First-principles data

With rev-vdW-DF2, we obtain for the band of the Si-O stretch of OH bonded to Si (mixed with the motion of the slab's own bonds; one mode per cell) at the reacting site after the step O-HfCl3* + H2 → O-HfHCl2* + HCl (earlier: HfCl4 binds at O-H and loses Cl as HCl) on α-cristobalite SiO2(101) with 4.9 single silanols per nm² (1.6 nm² cell) (remark: such values missed their lab check in r2SCAN+rVV10; the product may have lower forms) a harmonic vibrational wavenumber ν̃ of 898 cm⁻¹. Calculations on the band of the umbrella of CH3 bonded to N (2 modes per cell) at the reacting site before the step NMe2* → NMe* + CH3* (earlier: NMe2 is adsorbed alone) on adsorbate-free Mo(110) (1.1 nm² surface cell) with r2SCAN+rVV10 (remark: such values missed their lab check in r2SCAN+rVV10) yield an intensity-weighted centroid of the harmonic frequencies of 1445 cm⁻¹ and a harmonic frequency with H replaced by D of 1112 cm⁻¹. With r2SCAN+rVV10, we obtain for the band of the antisymmetric Zr-O stretch of OH bonded to In and Zr (mixed with the bend of OH bonded to In and Zr; one mode per cell) at the reacting site after the step O-ZrCl3* + H2O → O-ZrCl2(OH)* + HCl (earlier: ZrCl4 binds at O-H and loses Cl as HCl) on amorphous InGaZnO4 surface model (OH coverage = 6.9 nm⁻²) (1.2 nm² surface cell) (remark: such values missed their lab check in r2SCAN+rVV10; one small patch, and a learned potential made the glass; other bonds also changed, which the equation doesn't show; the product may have lower forms) a harmonic vibrational wavenumber ν̃ of 449 cm⁻¹. Calculations on the band of the antisymmetric deformation of CH3 bonded to Si (mixed with the antisymmetric deformation of CH3 bonded to N; umbrella of CH3 bonded to N; 5 modes per cell) at the reacting site after the step SiMe3* → SiMe2* + Me* (earlier: SiMe3(NMe2) dissociates at its bond to NMe2) on bare Ir(111) (1.0 nm² cell) with rev-vdW-DF2 (remark: such values missed their lab check in r2SCAN+rVV10; the product may have lower forms) yield an intensity-weighted centroid of the harmonic frequencies of 1376 cm⁻¹. Calculations on the band of the symmetric N-H stretch of weakly hydrogen-bonded NH2 bonded to Hf and Si (one mode per cell) at the reacting site before the step N-H* + N-HfCl3* → (N)2HfCl2* + HCl (earlier: HfCl4 binds at N-H and loses Cl as HCl) on β-Si3N4(0001) with NH2 and NH coverages of 6.0 and 6.0 nm⁻² (1.5 nm² surface cell) with rev-vdW-DF2 (remark: such values missed their lab check in r2SCAN+rVV10) yield a harmonic vibrational wavenumber ν̃ of 3349 cm⁻¹. With r2SCAN, we obtain for the V_C–Mg_Si pair in 4H-SiC [No. 186] (4H polytype, charge -2, Cs symmetry, local vibrational mode: the 2nd highest of 3, mostly of atoms other than the defect's Mg, in a phonon gap) (remark: its lab check passed, but had no case like this) an ω_harm of 689 cm⁻¹ and a harmonic vibrational wavenumber after ²⁴Mg → ²⁶Mg substitution of the defect Mg atom of 688 cm⁻¹. Calculations on the V_O–N_O pair in cuprite Cu2O (charge 0, Cs but nearly C2v symmetry, local vibrational mode: the 3rd highest of 3) with r2SCAN (remark: its lab check passed, but had no case like this; a nearby empty level may soften the modes too much; may lie within the host's longitudinal optical band) yield an ω_harm of 681 cm⁻¹ and a localised-mode wavenumber in the harmonic approximation for ¹⁵N rather than ¹⁴N on the defect's N site of 665 cm⁻¹. Calculations on the band of the wag of NH2 bonded to Hf (mixed with the rock of NH2 bonded to Hf; one mode per cell) at the reacting site before the step N-H* + N-Hf(NH2)3* → (N)2Hf(NH2)2* + NH3 (earlier: HfCl4 binds at N-H and loses Cl as HCl, then NH3 replaces the grafted group's Cl with NH2, releasing HCl (three times)) on AlN(10-10), with one NH2 on each top Al and one H on each top N (0.9 nm² cell) with r2SCAN+rVV10 (remark: less sure, as it couples to atoms that were held) yield a harmonic vibrational wavenumber ν̃ of 401 cm⁻¹. Calculations on the band of the antisymmetric deformation of CH3 bonded to three Ru (4 modes per cell) at the reacting site before the step AlMe2* → AlMe* + Me* (earlier: AlMe3 monomer dissociates at its bond to Me) on bare Ru(0001) (1.0 nm² cell) with r2SCAN+rVV10 (remark: such values missed their lab check in r2SCAN+rVV10; one Me had left the Al atom beforehand, which the equation doesn't show; other bonds also changed, which the equation doesn't show) yield an intensity-weighted centroid of the harmonic frequencies of 1317 cm⁻¹ and a harmonic frequency with H replaced by D of 956 cm⁻¹. Calculations on the V_Al–N_O pair in rhombohedral LaAlO3 (charge +1, C1 symmetry, local vibrational mode: the 2nd highest of 2, an asymmetric O-N-O stretch) with r2SCAN (remark: its lab check passed, but had no case like this) yield an ω_harm of 870 cm⁻¹, a localised-mode wavenumber in the harmonic approximation for ¹⁵N rather than ¹⁴N on the defect's N site of 854 cm⁻¹ and a harmonic vibrational frequency with ¹⁸O substituted for ¹⁶O at an O site 1.38 Å from the defect N atom of 857 cm⁻¹. With r2SCAN+rVV10, we obtain for the band of the O-H stretch of hydrogen-bonded OH bonded to two Hf (the lower in wavenumber of 2 such; one mode per cell) at the reacting site before the step O-H* + O-HfCl3* → (O)2HfCl2* + HCl (earlier: HfCl4 binds at O-H and loses Cl as HCl; one surface proton had also moved) on hydroxylated (001) surface of monoclinic HfO2 with 7.6 bridging OH groups per nm² (1.1 nm² surface cell) (remark: such values missed their lab check in r2SCAN+rVV10) a harmonic vibrational wavenumber ν̃ of 3154 cm⁻¹ and a harmonic frequency with H replaced by D of 2299 cm⁻¹. Calculations on the band of the Ga-H stretch of GaH bonded to three N (2 modes per cell) at the reacting site before the step H* + H* → H2(g) (at two neighbouring top atoms (Ga-H and Ga-H); with H on three top atoms in four) on H-covered Al0.25Ga0.75N(0001) (1.0 nm² surface cell) with r2SCAN+rVV10 yield an intensity-weighted centroid of the harmonic frequencies of 2011 cm⁻¹, an anharmonicity-corrected wavenumber (Morse model) of 1941 cm⁻¹ and a harmonic frequency with H replaced by D of 1431 cm⁻¹. With r2SCAN, we obtain for the Sr_Zr–C_O pair in monoclinic ZrO2 [No. 14] (charge +2, at a 3-fold site of O, C1 symmetry, local vibrational mode: the 2nd highest of 3, an asymmetric O-C-O stretch) (remark: its lab check passed, but had no case like this; the structure may be metastable in r2SCAN) an ω_harm of 1203 cm⁻¹, a vibrational frequency in the harmonic approximation with the defect's C labelled as ¹³C rather than ¹²C of 1171 cm⁻¹ and a harmonic vibrational frequency with ¹⁸O substituted for ¹⁶O at an O site 1.32 Å from the defect C atom of 1186 cm⁻¹. Calculations on the band of the symmetric C-H stretch of CH3 bonded to N (5 modes per cell) at the reacting site after the step Hf(NMe2)4 → Hf(NMe2)3* + NMe2* on unpassivated Ge(100) reconstructed into asymmetric dimers with p(2×2) periodicity (1.3 nm² surface cell) with r2SCAN+rVV10 (remark: the product may have lower forms) yield an intensity-weighted centroid of the harmonic frequencies of 2951 cm⁻¹, an anharmonicity-corrected wavenumber (Morse model) of 2820 cm⁻¹ and a harmonic frequency with H replaced by D of 2118 cm⁻¹. Calculations on the V_O–Al_La pair in hexagonal La2O3 [No. 164] (charge -1, at a 4-fold site of O, C1 but nearly Cs symmetry, local vibrational mode: the 2nd highest of 2, mainly a stretch of O-Al) with HSE06 at r2SCAN's lattice (remark: its lab check passed, but had no case like this; may lie within the host's longitudinal optical band) yield an ω_harm of 574 cm⁻¹. With PBEsol, we obtain for the band of the bend of SiH bonded to three Si (4 modes per cell) at the reacting site after the step AsH3(g) → AsH2* + H* (at two bonded surface atoms (bare Ge and bare Ge)) on otherwise H-covered Si(110) (1.3 nm² cell) (remark: the product may have lower forms) an intensity-weighted centroid of the harmonic frequencies of 591 cm⁻¹. Calculations on the B_Ga–As_N pair in GaN (charge +4, C1 symmetry, local vibrational mode: the highest of 5 found about its light atoms, an asymmetric N-B-N stretch) with PBEsol at r2SCAN's lattice (remark: further local modes may be missing) yield an ω_harm of 1159 cm⁻¹. With r2SCAN, we obtain for Si on In's site next to interstitial O in bixbyite In2O3 [Ia-3] (charge +2, C1 symmetry, local vibrational mode: the 4th highest of 5, mostly of atoms other than the defect's O and Si) (remark: its lab check passed, but had no case like this; may lie within the host's longitudinal optical band) an ω_harm of 648 cm⁻¹ and a harmonic wavenumber for ²⁸Si → ³⁰Si isotopic substitution at the Si atom of the defect of 647 cm⁻¹. With HSE06 at r2SCAN's lattice, we obtain for the P_In–P_In pair in InP (charge -2, C1 symmetry, local vibrational mode: the highest of 10 found about its light atoms, shared by the defect's P and P) (remark: further local modes may be missing) a harmonic vibrational frequency (64-site supercell, single k-point) of 510 cm⁻¹. With RPBE, we obtain for the H_i–V_W pair in tungstenite (WS2) [No. 194] (2H polytype, at the measured lattice, charge -1, Cs symmetry, local vibrational mode: the 3rd highest of 3, a bend or wag of H across its bond to S) (remark: the ground state's spin is unsure) an ω_harm of 650 cm⁻¹. Calculations on the Cu_i–N_O pair in α-Al2O3 [No. 167] (charge 0, C1 symmetry, local vibrational mode: the only one) with RPBE at r2SCAN's lattice (remark: its lab check passed, but had no case like this; may lie within the host's longitudinal optical band) yield an ω_harm of 892 cm⁻¹. With HSE06 at r2SCAN's lattice, we obtain for the H_i–V_P pair in GaP (charge -1, Cs symmetry, local vibrational mode: the 2nd highest of 3, a bend or wag of H across its bond to Ga) a harmonic vibrational frequency (64-site supercell, single k-point) of 586 cm⁻¹. With PBEsol, we obtain for the band of the rock of CH3 bonded to C (mixed with the C-C stretch of CH3 bonded to C; the lower in wavenumber of 2 such; one mode per cell) at the reacting site after the step EtSH → SEt* + H* (EtSH dissociates at a bond to H) on adsorbate-free W(110) (1.1 nm² surface cell) (remark: such values missed their lab check in r2SCAN+rVV10; the product may have lower forms) a harmonic vibrational wavenumber ν̃ of 936 cm⁻¹. Calculations on the W_Mo–N_S pair in molybdenite (MoS2) [No. 194] (2H polytype, at the measured lattice, charge -1, Cs symmetry, local vibrational mode: the 2nd highest of 4) with r2SCAN yield an ω_harm of 568 cm⁻¹ and a localised-mode wavenumber in the harmonic approximation for ¹⁵N rather than ¹⁴N on the defect's N site of 550 cm⁻¹.